First-principles data

1. a-InGaZnO<sub>4</sub> model prepared by cooling at 3 K/ps, 24 Zn atoms, defect-free, quenched sample 3: LAK on r²SCAN geometries (remark: such values missed their lab check; a learned potential made the glass) site-averaged absolute value of C_Q for ⁶⁷Zn (all Zn sites) 24.5 MHz, mean absolute ⁶⁷Zn quadrupolar coupling constant C_Q over the 18 sites coordinated by 4 O atoms 25.4 MHz, mean absolute ⁶⁷Zn quadrupolar coupling constant C_Q over the 6 sites coordinated by 5 O atoms 21.7 MHz